{"compound": "MgZnO2", "space_group": "Cmmm", "system": "+0.5% biaxial strain in the (001) plane", "method": "r2SCAN", "longest O bond length in the first coordination shell [Å]": 2.012, "lattice strain Δd/d_0 of the (001) planes [%]": -0.489}
{"compound": "ZnTiO3", "space_group": "P-1", "system": "biaxial ε_∥ = +1%, (001) plane", "method": "r2SCAN", "longest O bond length in the first coordination shell [Å]": 2.212, "lattice strain Δd/d_0 of the (001) planes [%]": -1.109}
{"compound": "Cd2HfO4", "space_group": "C2/m", "system": "+1.5% biaxial strain in the (001) plane", "method": "HSE06", "longest O bond length in the first coordination shell [Å]": 2.251, "lattice strain Δd/d_0 of the (001) planes [%]": -0.129}
{"compound": "WInO4", "space_group": "P21/c", "system": "uniaxial strain ε = -2.4% along [100]", "method": "r2SCAN", "longest O bond length in the first coordination shell [Å]": 2.167, "mean transverse strain ε_trans [%]": 0.822}
{"compound": "Sr2CrNbO6", "space_group": "C2/m", "system": "P = 6 GPa", "method": "HSE06", "remark": "not the ground state", "longest O bond length in the first coordination shell [Å]": 1.956, "volume change [%]": -3.073}
{"compound": "CsO", "space_group": "Cmce", "system": "uniaxial strain ε = +1.5% along [010]", "method": "r2SCAN", "longest O bond length in the first coordination shell [Å]": 1.495, "mean transverse strain ε_trans [%]": -0.402}
{"compound": "β-Y2Si2O7", "space_group": "C2/m", "system": "+0.75% biaxial strain in the (100) plane", "method": "r2SCAN", "longest O bond length in the first coordination shell [Å]": 1.636, "lattice strain Δd/d_0 of the (100) planes [%]": -0.622}
{"compound": "alpha-AuO2F6", "system": "P = 2 GPa", "method": "r2SCAN+D3(BJ)", "longest O bond length in the first coordination shell [Å]": 1.134, "volume change [%]": -7.671}
{"compound": "CuSiO3", "space_group": "Pmma", "system": "biaxial ε_∥ = -0.5%, (001) plane", "method": "r2SCAN+D3(BJ)", "remark": "not the ground state", "longest O bond length in the first coordination shell [Å]": 1.658, "lattice strain Δd/d_0 of the (001) planes [%]": 0.639}
{"compound": "SrW2O6", "space_group": "C2/m", "system": "biaxial ε_∥ = -1%, (001) plane", "method": "HSE06", "longest O bond length in the first coordination shell [Å]": 2.093, "lattice strain Δd/d_0 of the (001) planes [%]": 0.862}
{"compound": "monoclinic HfO2", "space_group": "P21/c", "system": "P = 4 GPa", "method": "r2SCAN", "longest O bond length in the first coordination shell [Å]": 2.223, "volume change [%]": -2.179}
{"compound": "β-PtO2", "space_group": "Pnnm", "system": "-4.5% uniaxial strain along [001]", "method": "HSE06", "longest O bond length in the first coordination shell [Å]": 1.993, "mean transverse strain ε_trans [%]": 1.486}
{"compound": "Al3GaO6", "space_group": "Pc", "system": "uniaxial strain ε = -2% along [010]", "method": "r2SCAN", "longest O bond length in the first coordination shell [Å]": 2.194, "mean transverse strain ε_trans [%]": 0.492}
{"compound": "wolframite-type MgMoO4", "system": "biaxial ε_∥ = -2.4%, (001) plane", "method": "r2SCAN", "longest O bond length in the first coordination shell [Å]": 2.151, "lattice strain Δd/d_0 of the (001) planes [%]": 1.728}
{"compound": "Sr2MnO3", "space_group": "Immm", "system": "+0.5% uniaxial strain along [010]", "method": "r2SCAN", "longest O bond length in the first coordination shell [Å]": 1.957, "mean transverse strain ε_trans [%]": -0.119}
{"compound": "ramsdellite TiO2", "space_group": "Pnma", "system": "+2.4% biaxial strain in the (100) plane", "method": "r2SCAN", "longest O bond length in the first coordination shell [Å]": 2.079, "lattice strain Δd/d_0 of the (100) planes [%]": -1.716}